Simulation summary

U$_3$ScCs$_2$O$_{12}$ (space group R$\bar{3}$m, No. 166) by r2SCAN meta-GGA => average volume of cesium atoms by Bader partitioning 40.8 Å^3, average volume of scandium atoms by Bader partitioning 8.4 Å^3, average volume of uranium atoms by Bader partitioning 14.2 Å^3, average volume of oxygen atoms by Bader partitioning 16.7 Å^3
Ir$_2$Ba$_3$LiO$_9$ (space group P6$_3$/mmc, No. 194) by HSE06 hybrid DFT => computed smallest direct gap 0.50 eV
Au$_8$CuSi$_2$ (space group Immm, No. 71) by r2SCAN meta-GGA => plasma frequency ω$_p$ 5.71 eV, root-mean-square Fermi velocity 8.59 ×10⁵ m/s, ρ$_{0λ}$ product 13.5 ×10⁻¹⁶ Ω m², minimum plasma energy ħω_p 5.01 eV, largest principal value of ω$_p$ 6.16 eV, resistivity × MFP along the best axis 11.9 ×10⁻¹⁶ Ω m²
TiCoRhIr (space group Pmmm) by r2SCAN meta-GGA => largest on-site spin moment (sphere-integrated) 1.65 μB
Ga$_3$Mo$_4$Ta$_2$C$_3$ (space group C2/c, No. 15) by r2SCAN meta-GGA => mean atoms-in-molecules (AIM) charge on Ta 1.48 e, mean atoms-in-molecules (AIM) charge on Mo 0.80 e, mean atoms-in-molecules (AIM) charge on Ga -0.40 e, mean atoms-in-molecules (AIM) charge on C -1.65 e
BaSr2Mg2Ga2 (space group R-3m) by r2SCAN meta-GGA => E$_{form}$ -0.27 eV/atom
Cr$_2$LiCs$_3$Cl$_9$ (space group C2/m, No. 12) by r2SCAN+U+rVV10 => computed smallest direct gap 0.31 eV
HfCaO$_3$ (space group Imma, No. 74) by r2SCAN shifted to the HSE06 gap => a-axis refractive index at 589 nm 1.98, index of refraction along b at a wavelength of 589 nm 1.99, RI at 589 nm (along c) 2.00